Al (aluminum) in Fm-3m, unsupported nanowire of diameter 0.95 nm with its axis along [111], made, 31 atoms per repeat by PBEsol on rescaled r2SCAN geometries (remark: not checked against measurements) => formation energy per atom relative to the parent bulk crystal at 0 K 0.519 eV per atom, excess energy normalized by the nominal surface area at 0 K 1.23 J/m2
low-density amorphous InGaZnO4 (5.24 g/cm³), In atom (bonded to 5 O; 3.77 Å from the defect) at interstitial H (charge -1; as H on metal; nearest metals In at 1.8 Å, In at 1.9 Å, Zn at 2.8 Å, Zn at 3.0 Å and Zn at 3.3 Å) by DFT-r2SCAN (remark: such values missed their lab check, which had only other elements; a learned potential made the glass; usually not the lowest form at this charge; includes a lasting rearrangement of the glass) => QCC C_Q for In-115 262 MHz, electric-field-gradient (EFG) asymmetry η 0.55
rearranged form of amorphous Si3N4 with F and NH, one impact of a neutral 25 eV Ar atom, incident along the normal, aimed at a point 0.1 Å from the middle of the widest gap between the top atoms, on a line that passes 0.24 Å from H 1.7 Å below the top and 0.37 Å from N 2.5 Å below the top, slab at 0 K, at the moment of the greatest force on the projectile by r2SCAN molecular dynamics (remark: one trajectory, not a mean; a learned potential made the glass) => force on the incident particle 19.6 eV/Å, projectile–nearest N distance 1.80 Å, depth z of the projectile (z = 0 at the topmost host atom, z > 0 below) 1.13 Å
aqueous cleavage of the Si-O bond of SiH-O at a corner of the cage Si4O6, whose other corners bear H (a cluster model of hydrogen silsesquioxane) by OH⁻, 3 further explicit waters, etchant at 1 mol/L, associative path by LC-ωPBE-D3(BJ)/SMD//B3LYP-D4 (remark: this method missed its lab check; the change with temperature is unreliable; rough, as its top isn't a saddle) => log10(k_Eyring/s⁻¹) per bond at 80 °C with 1 mol/L etchant 4.3
rutile-structured TiO2 with 2 gallium substituted for titanium and 1 missing oxygen atom per 8 formula units, lowest arrangement found, (101) film clamped to the lattice of IrO2, space group P1 by r2SCAN+rVV10 (remark: not checked against measurements; for one orientation of the dopants) => theoretical electronic band gap 2.47 eV
a-Si:H with 10 at.% H (H12Si108 model), one H2 molecule, at one cell's lowest site, centred 2.7 Å from the nearest atom of the undisturbed glass, closest contact H to H 2.37 Å by r2SCAN on r2SCAN+rVV10 geometries (remark: not checked against measurements; a learned potential made the glass) => solution energy E_sol (gas-phase reference, negative = bound) -0.03 eV
gaseous NHtBu, name: tert-butylaminyl radical by B2GP-PLYP-D3(BJ)//ωB97X-D3(BJ) (remark: not checked against measurements) => vertical ionization potential 9.86 eV, adiabatic ionization energy (rearranged cation) 4.92 eV, vertical electron affinity 0.58 eV, anion VDE 0.81 eV
CH2NCH* → CH2* + HCN* step on the Ni/Si-terminated NiSi(010) slab (bulk axes ordered b < a < c) by rev-vdW-DF2 (remark: not checked against measurements) => ΔrE for separately adsorbed species -0.22 eV